Calculated properties

RuO4 (C2/c), at 3 GPa
functional: MACE-MPA-0+D3(BJ) (machine-learned potential)
remark: without LO-TO splitting
top zone-centre optical mode: 944 cm-1

Ag2ZnGeS2Te2 (Fmm2), on the lattice of Ag2ZnSnS2Te2
functional: DFT-PBEsol
remark: without LO-TO splitting
top zone-centre optical mode: 279 cm-1

Ca2MgO3 (P-3m1)
functional: rigid-ion Morse (force field)
remark: without LO-TO splitting
top zone-centre optical mode: 626 cm-1

SrFe<sub>2</sub>SiP (I4mm, #107)
functional: DFT-PBEsol
remark: without LO-TO splitting
top zone-centre optical mode: 428 cm-1

Sc3RhAl3Sn2 (P-62m)
functional: DFT-PBEsol
remark: without LO-TO splitting
top zone-centre optical mode: 366 cm-1

W<sub>2</sub>CoPt (Pmm2, #25)
functional: DFT-PBEsol
remark: without LO-TO splitting
top zone-centre optical mode: 222 cm-1

In<sub>3</sub>AlN<sub>3</sub>P (P3m1, #156)
functional: DFT-r2SCAN
remark: without LO-TO splitting
top zone-centre optical mode: 696 cm-1

C15 TiCo<sub>2</sub> (Fd-3m, #227), strained +5.4% in shear between [001] and [110]
functional: MEAM (force field)
remark: without LO-TO splitting
top zone-centre optical mode: 400 cm-1

YTiF6 (Fm-3m)
functional: DFT (LDA)
remark: without LO-TO splitting
top zone-centre optical mode: 642 cm-1

Mg<sub>3</sub>ZnSTe<sub>3</sub> (R3m, #160), at the lattice parameters of Cd<sub>3</sub>ZnSTe<sub>3</sub>
functional: DFT-r2SCAN
remark: without LO-TO splitting
top zone-centre optical mode: 342 cm-1

La<sub>2</sub>Ag<sub>2</sub>SiAl (P3m1, #156)
functional: PET-OMat-S (machine-learned potential)
remark: without LO-TO splitting
top zone-centre optical mode: 255 cm-1

PdSe<sub>2</sub>F (C222<sub>1</sub>, #20), under uniaxial strain of +2% in the [100] direction
functional: DFT-PBEsol
remark: without LO-TO splitting
top zone-centre optical mode: 316 cm-1

Al<sub>3</sub>PAsSb (P3m1, #156)
functional: DFT-r2SCAN
remark: without LO-TO splitting
top zone-centre optical mode: 433 cm-1

MgTi<sub>5</sub> (P-6m2, #187), at a pressure of 10 GPa
functional: DFT-HSE06
remark: without LO-TO splitting
top zone-centre optical mode: 329 cm-1

Ti<sub>3</sub>Ta<sub>3</sub>Si<sub>4</sub> (Amm2, #38)
functional: DFT-PBEsol
remark: without LO-TO splitting
top zone-centre optical mode: 483 cm-1

BaSrPtCl (P2<sub>1</sub>/m, #11)
functional: DFT-r2SCAN
remark: without LO-TO splitting
top zone-centre optical mode: 138 cm-1

Ta2Si3C5 (P3m1)
functional: SevenNet-l3i5 (machine-learned potential)
remark: without LO-TO splitting
top zone-centre optical mode: 842 cm-1

orthorhombic SnPb3STeSe2 (#25), ε_[100] = +1%, uniaxial
functional: DFT-PBEsol
remark: without LO-TO splitting
top zone-centre optical mode: 177 cm-1

Ti<sub>6</sub>Al<sub>2</sub>C (Fm-3m, #225)
functional: DFT-PBEsol
remark: without LO-TO splitting
top zone-centre optical mode: 622 cm-1

W2Ru (Cmmm)
functional: DFT-HSE06
remark: without LO-TO splitting
top zone-centre optical mode: 223 cm-1

NiPt<sub>2</sub>Cu (Pmmm, #47)
functional: DFT-PBEsol
remark: without LO-TO splitting
top zone-centre optical mode: 244 cm-1

In<sub>3</sub>Al<sub>2</sub>P<sub>2</sub>Sb<sub>3</sub> (R3m, #160)
functional: PET-OMat-S (machine-learned potential)
remark: without LO-TO splitting
top zone-centre optical mode: 398 cm-1

MgCd2S2Te (P3m1), at 3 GPa
functional: DFT-PBEsol
remark: without LO-TO splitting
top zone-centre optical mode: 322 cm-1

BaAuGaGe<sub>2</sub> (I-4m2, #119)
functional: PET-MAD-S 1.6 (machine-learned potential)
remark: without LO-TO splitting
top zone-centre optical mode: 184 cm-1